When MgZn2-type Al2Hf (with r2SCAN cell and atomic positions) is calculated with RPA, the cohesive energy E_coh is 4.70 eV/atom.
We ran r2SCAN on B2 ZrCo (Pm-3m) and found that its cohesive energy E_coh is 5.51 eV/atom.
We ran r2SCAN+rVV10 on VAgCs2S4 (No. 70) and found that its cohesive energy E_coh is 3.91 eV/atom.
We ran r2SCAN on Cr5B3 (No. 140) and found that its cohesive energy E_coh is 4.78 eV/atom.
We ran r2SCAN on Hf3Ge2 (No. 127) and found that its cohesive energy E_coh is 6.18 eV/atom.
When tetragonal europium(III) vanadate (No. 141) is calculated with r2SCAN, the cohesive energy E_coh is 6.01 eV/atom.
When NbCuCs2Se4 (No. 70) is calculated with r2SCAN+rVV10, the cohesive energy E_coh is 4.07 eV/atom.
We ran r2SCAN on LaCuOS (lanthanum copper oxysulfide) (No. 129) and found that its cohesive energy E_coh is 5.67 eV/atom.
When Cd2EuP2 (No. 164) is calculated with r2SCAN, the cohesive energy E_coh is 2.98 eV/atom.
We ran RPA on 3R-zirconium(II) chloride (geometry optimized at the r²SCAN+rVV10 level) and found that its cohesive energy E_coh is 4.63 eV/atom.
When manganese(II) metasilicate clinopyroxene is calculated with r2SCAN+rVV10, the cohesive energy E_coh is 6.00 eV/atom.
When CsCl-type TlI (Pm-3m) is calculated with r2SCAN, the cohesive energy E_coh is 2.41 eV/atom. In experiments on it, the cohesive energy is 98.9 kcal/mol (CsCl type).
When B20 iron monogermanide (No. 198) is calculated with r2SCAN+rVV10, the cohesive energy E_coh is 4.41 eV/atom.
When rock-salt lanthanum monotelluride (No. 225) is calculated with r2SCAN, the cohesive energy E_coh is 4.94 eV/atom.
When columbite manganese(II) niobate is calculated with r2SCAN, the cohesive energy E_coh is 6.44 eV/atom.
When wolframite-type magnesium molybdate (No. 13) is calculated with r2SCAN, the cohesive energy E_coh is 5.60 eV/atom.
We ran r2SCAN on In4P6S18 (No. 14) and found that its cohesive energy E_coh is 3.44 eV/atom.
We ran r2SCAN on Ba (Im-3m) and found that its cohesive energy E_coh is 2.04 eV/atom. Measurements on it find a cohesive energy of 1.86 eV per atom (0 K).
We ran r2SCAN on yellow indium monochloride and found that its cohesive energy E_coh is 2.83 eV/atom. Measurements on it find a cohesive energy of 2.95 eV per atom.
When B2 TiRu (Pm-3m) (on the r2SCAN structure) is calculated with RPA, the cohesive energy E_coh is 6.37 eV/atom.
We ran r2SCAN on CrF2 (chromous fluoride) (No. 14) and found that its cohesive energy E_coh is 4.43 eV/atom. When it is measured, the cohesive energy is 4.75 eV per atom (heats of formation).
We ran r2SCAN+rVV10 on Mo3Sb7 (Im-3m) and found that its cohesive energy E_coh is 3.78 eV/atom.
When sulvanite-type copper niobium selenide is calculated with r2SCAN, the cohesive energy E_coh is 4.14 eV/atom.
We ran r2SCAN+rVV10 on Rb2Zn3Se4O12 (No. 14) and found that its cohesive energy E_coh is 3.82 eV/atom.
When InKS2 (No. 15) is calculated with r2SCAN, the cohesive energy E_coh is 3.46 eV/atom.
We ran r2SCAN on monticellite (CaMgSiO4) (Pnma) and found that its cohesive energy E_coh is 6.04 eV/atom.
When Nb3Br8 (triniobium octabromide) (No. 166) is calculated with r2SCAN, the cohesive energy E_coh is 3.85 eV/atom.
We ran r2SCAN on B1 calcium monosulfide and found that its cohesive energy E_coh is 4.98 eV/atom. Experimentally, it has a cohesive energy of 4.751 eV per atom (rock salt).
We ran r2SCAN+rVV10 on Co3V (No. 194) and found that its cohesive energy E_coh is 5.03 eV/atom.
When zinc-blende indium monoantimonide (No. 216) (geometry optimized at the r²SCAN+rVV10 level) is calculated with RPA, the cohesive energy E_coh is 2.77 eV/atom. Experimentally, InSb (F-43m) has a cohesive energy of 2.8 eV per atom (zincblende).
We ran r2SCAN on β-K3AlF6 (I4/m) and found that its cohesive energy E_coh is 4.57 eV/atom.
When aragonite (calcium carbonate) is calculated with r2SCAN, the cohesive energy E_coh is 6.08 eV/atom. When CaCO3 (R-3c) is measured, the cohesive energy is 2849.3 kJ/mol, or 5.9062 eV per atom (298 K, enthalpy of atomisation at 298.15 K).